Computed values

La₅Ni₆In₁₁ [Cmmm]; r2SCAN meta-GGA; mean Bader charge (La) 1.38 e; mean Bader charge (Ni) -0.68 e; mean Bader charge (In) -0.26 e
Ba4Ir3NbO12 [R-3m]; r2SCAN meta-GGA; mean Bader charge (Ba) 1.63 e; mean Bader charge (Ir) 1.57 e; mean Bader charge (Nb) 2.78 e; mean Bader charge (O) -1.17 e
SrLa₂SnN [P4/mmm]; r2SCAN+rVV10; mean Bader charge (Sr) 1.29 e; mean Bader charge (La) 1.35 e; mean Bader charge (Sn) -2.12 e; mean Bader charge (N) -1.87 e
RbPbSbBr6 [P312]; r2SCAN+rVV10; mean Bader charge (Rb) 0.86 e; mean Bader charge (Pb) 1.21 e; mean Bader charge (Sb) 1.45 e; mean Bader charge (Br) -0.59 e
In₂HfF₆ [P-3m1]; r2SCAN+rVV10; mean Bader charge (In) 0.87 e; mean Bader charge (Hf) 2.92 e; mean Bader charge (F) -0.78 e
Pd8Cu2Au3 [P2/m]; r2SCAN meta-GGA; mean Bader charge (Pd) -0.02 e; mean Bader charge (Cu) 0.23 e; mean Bader charge (Au) -0.09 e
IBr3Cl2 [C2/c]; r2SCAN+rVV10; mean Bader charge (I) 0.48 e; mean Bader charge (Br) 0.03 e; mean Bader charge (Cl) -0.29 e
RbKGeSe₂S [C2/m]; r2SCAN+rVV10; mean Bader charge (Rb) 0.83 e; mean Bader charge (K) 0.82 e; mean Bader charge (Ge) 1.15 e; mean Bader charge (Se) -0.87 e; mean Bader charge (S) -1.07 e
Cr₂Rh₆Pd [C2/m]; r2SCAN meta-GGA; mean Bader charge (Cr) 1.01 e; mean Bader charge (Rh) -0.28 e; mean Bader charge (Pd) -0.36 e
Nb₄Ru₅Ir₄ [I4/m]; r2SCAN meta-GGA; mean Bader charge (Nb) 1.36 e; mean Bader charge (Ru) -0.46 e; mean Bader charge (Ir) -0.78 e
TlCu2Br8 [P-1]; r2SCAN+rVV10; mean Bader charge (Tl) 1.12 e; mean Bader charge (Cu) 0.78 e; mean Bader charge (Br) -0.33 e
Rb₂NpBr₂Cl₄ [I4/mmm]; r2SCAN+U; mean Bader charge (Rb) 0.90 e; mean Bader charge (Np) 2.27 e; mean Bader charge (Br) -0.65 e; mean Bader charge (Cl) -0.69 e
MgTiIn₂ [P4/mmm]; r2SCAN meta-GGA; mean Bader charge (Mg) 1.48 e; mean Bader charge (Ti) 0.85 e; mean Bader charge (In) -1.16 e
Ag₃NbSe₄ [P-43m]; r2SCAN+rVV10; mean Bader charge (Ag) 0.26 e; mean Bader charge (Nb) 1.61 e; mean Bader charge (Se) -0.60 e
LaY₂MgAu₄ [R-3m]; r2SCAN meta-GGA; mean Bader charge (La) 1.55 e; mean Bader charge (Y) 1.73 e; mean Bader charge (Mg) 1.54 e; mean Bader charge (Au) -1.64 e
CuAlGeSe4 [I-4]; r2SCAN meta-GGA; mean Bader charge (Cu) 0.43 e; mean Bader charge (Al) 2.20 e; mean Bader charge (Ge) 0.99 e; mean Bader charge (Se) -0.91 e
Ba₂MnNpS₆ [C2/m]; r2SCAN meta-GGA; mean Bader charge (Ba) 1.55 e; mean Bader charge (Mn) 1.34 e; mean Bader charge (Np) 1.97 e; mean Bader charge (S) -1.07 e
Fr2InBr5 [I4mm]; r2SCAN+rVV10; mean Bader charge (Fr) 0.87 e; mean Bader charge (In) 1.47 e; mean Bader charge (Br) -0.64 e
LaCeNiSe₄ [P2₁/m]; r2SCAN meta-GGA; mean Bader charge (La) 1.84 e; mean Bader charge (Ce) 1.78 e; mean Bader charge (Ni) 0.32 e; mean Bader charge (Se) -0.99 e
Rb₂NaCmBr₆ [Fm-3m]; r2SCAN+rVV10; mean Bader charge (Rb) 0.90 e; mean Bader charge (Na) 0.86 e; mean Bader charge (Cm) 1.92 e; mean Bader charge (Br) -0.76 e
Cs2Hg2P2Se6 [C2/m]; r2SCAN+rVV10; mean Bader charge (Cs) 0.81 e; mean Bader charge (Hg) 0.23 e; mean Bader charge (P) 0.42 e; mean Bader charge (Se) -0.49 e
Y₂AcS₄ [Cmcm]; r2SCAN meta-GGA; mean Bader charge (Y) 1.92 e; mean Bader charge (Ac) 2.01 e; mean Bader charge (S) -1.46 e
Ta8W [I4/mmm]; r2SCAN meta-GGA; mean Bader charge (Ta) 0.11 e; mean Bader charge (W) -0.87 e
ScRuAl₂ [P2₁/m]; r2SCAN meta-GGA; mean Bader charge (Sc) 1.54 e; mean Bader charge (Ru) -3.51 e; mean Bader charge (Al) 0.99 e